substitutional Ru on one Si site 6.1 Å below the Si-terminated CoSi2(111) surface | BEEF-vdW on rescaled rev-vdW-DF2 geometries (remark: the same calculation in rev-vdW-DF2 missed its lab check on pure metals; the thin clean slab is slightly more stable with its upper planes slid) | Ru_Si defect formation energy with chemical potentials from solid Ru and solid Si 0.37 eV
clean GaN(10-10) surface, etch step Cl2(g) → Cl (on 1 Ga and 1 N) + Cl (on 1 Ga) (Cl2 breaking its Cl-Cl bond), 0.99 nm² slab cell | r2SCAN+rVV10 | ZPVE correction to the adsorption energy before reaction 0.02 eV | reaction ZPE change, ΔZPE_rxn (product minus separated reactants) 0.03 eV